First-principles data

[r2SCANh, of the electrons alone, at long wavelengths] Cs3LuHf2Ge3TeO16 [Cm, #8]: refr. index = 1.576, birefringence = 0.013
[r²SCAN] CaSiN2 [P212121, #19]: D_calc = 3.35 g/cc, ΔE vs. competing phases = 16 meV/atom, cohesive energy = 5.51 eV atom⁻¹
[r2SCAN, for the best-conducting or the mean polarisation] K6O (potassium oxide) [P63/m, #176]: energy of the lowest-lying plasmon mode for the most conducting or the mean polarization = 3.07 eV
[AMSET (on HSE06's bands)] RuAs4 (ruthenium arsenide) [P-1, #2], wavelength: 980, thickness: 1000, diameter: 20, bias: 1, gap: HSE06, bands: hse06: electron drift mobility in the photodiode = 312.3 cm² V⁻¹ s⁻¹, mobility μ_p of holes in the photodiode material = 235.1 cm² V⁻¹ s⁻¹
[r²SCAN] La2Zn6Ge3 [P-62m]: enthalpy of formation = -0.5 eV atom⁻¹
[r2SCAN+rVV10] Ba2OTe [P4/nmm, #129]: incompressibility = 41 GPa
[r²SCAN] RbCu2SiS2F3(100) slab [P-4, #81]: E_surf = 0.6 J m-2
[r²SCAN] Zn4Ga2As3I5 [Pmm2, #25]: calculated E_gap = 0.8 eV
[r2SCANh] Ga2Al2Sb3As [P-4m2]: calculated E_gap = 1.1 eV
[r²SCAN] hexagonal VSi2(11-21) slab: work function Φ = 4.4 eV [experiment: VSi2 (P6222): work function 3.2 eV (298 K)]
[Boltzmann equation in the hybrid HSE06] RhNbO4 [I41md], temperature: 300: HSE06-BTE ⟨κ_l⟩ at room temperature = 10.79 W/(m·K), lowest principal lattice thermal conductivity κ_lat at room temperature with the HSE06 hybrid functional = 9.80 W/(m·K), max/min LTC anisotropy at room temperature (DFT-HSE06 + BTE) = 1.14, avg. phonon linewidth/frequency (300 K, BTE, HSE06) = 1.87 %, κ_C/(κ_P + κ_C) at room temperature (phonon BTE, HSE06) = 5.60 %
[r2SCAN+rVV10] BaNb2O4 (barium niobium oxide) [Pmmn, #59]: calculated E_gap = 0.9 eV
[r2SCAN+U] AlTiBO5 [P21/c, #14], no spin: D_calc = 3.78 g/cc
[r²SCAN] BeMo3Se4 (beryllium molybdenum selenide) [P1, #1]: V/N = 20 Å³ per atom
[r²SCAN] MgS (magnesium sulfide) [P42/mnm, #136]: enthalpy of formation = -1.6 eV atom⁻¹ [experiment: MgS (niningerite, Fm-3m): formation enthalpy -348 kJ/mol, or -1.8 eV/atom (298.15 K)]
[r²SCAN] CaYAlSi2 [Pnma]: ρ(300 K) for 8 nm × 8 nm wire from r2SCAN = 53.1 uOhm cm
[r2SCAN+rVV10] InAl4P5 (indium aluminum phosphide) [I-4, #82]: net magnetic moment μ = 0.0 μ_B/atom
[r²SCAN] Tl2Ta3NbO11 (thallium tantalum niobium oxide) [C2/c, #15]: net magnetic moment μ = 0.0 μ_B/atom
[r²SCAN] Ba2Zn5Ga3 [Amm2]: incompressibility = 52 GPa
[r²SCAN] Sb5Te4 [P-3m1, #164]: ρ_ph(300 K) along the best-conducting direction (r2SCAN) = 88.27 uOhm cm, resistivity anisotropy ρ_max/ρ_min (r2SCAN) = 2.05, r2SCAN electron-phonon resistivity at 77 K in the Ziman approximation = 24.89 uOhm cm, temperature coefficient of resistivity (TCR) due to electron-phonon scattering at room temperature, calculated with r2SCAN = 0.338 % per K, Drude relaxation time at room temperature (r2SCAN) = 2.8 fs, unscreened plasma frequency ω_p from the r²SCAN functional = 4.09 eV
[r2SCAN+rVV10] AgInSnSe4 (silver indium tin selenide) [I-4, #82]: V/N = 28 Å³ per atom
[HSE06] AuVS2 (gold vanadium sulfide) [P63/mmc, #194]: calculated E_gap = 0.3 eV
[r²SCAN] CaNi8F24 [R32], wavelength: 555, thickness: 200: reflectance difference between polarizations at 555 nm = 1 points
[r2SCAN+rVV10] SbAs2Se6 [C2/c]: intermediate-to-maximum principal plasma frequency ratio = 0.56, planar-surface α_s = 55 %, daylight transmittance at a film thickness of 200 nm = 0.00 %, −ε_1/ε_2 at 555 nm = 0.00, reflectance at 555 nm = 49 %, reflectance difference between polarizations at 555 nm = 10 points